Cd3Se4Sn (space group I-42m, No. 121), point defect Li_Sn, on 1 of 4 sublattice sites | vdW-DF (remark: doubtful: it includes the strain energy of another functional's geometry) | substitution energy -1.74 eV
Au3In4Sb2 (space group P3m1, No. 156), neutral point defect V_Sb (10-fold site), 36-atom simulation cell, with respect to the elemental phases | DFT (r2SCAN) (remark: doubtful) | E_f 0.12 eV
O6TaTi2 (001) (space group P42/mnm, No. 136), slab thickness = 4.5 Å | r²SCAN+D3(BJ)-ATM | maximum spin magnetic moment on a single atom 0.370 Bohr magnetons
Ni2RhRu3 (space group Pm, No. 6) | r²SCAN+rVV10 (remark: doubtful: a missing or small moment may come from starting with too little spin, or none) | electronic DOS in a window of about ±0.4 eV centered on the Fermi energy 1.265 states/eV per atom
Cd3Mg3S4Te2 (space group Cm, No. 8) | DD-r²SCANH | theoretical largest Eg near the Fermi energy 2.347 eV | theoretical occupied-unoccupied gap 2.347 eV
silver tricyanomethanide (AgC4N3) (space group Ima2, No. 46), ultrathin sheet, 1 layer thick | HSE06+D3(BJ) | average electron effective mass 2.50 m_0
Nb2TaW8 (space group C2/m, No. 12) | DFT (r2SCAN) | average distance from W to its 8 nearest neighbors 2.765 angstrom
gallium(II) sulfide (GaS) (space group R-3m, No. 166), point defect Ti_Ga, Ti doping level: 25% | r²SCAN+D3(BJ) | ⟨d⟩ from the doped site to its 4 NNs 2.526 angstrom | relative change in volume per atom -6.163 %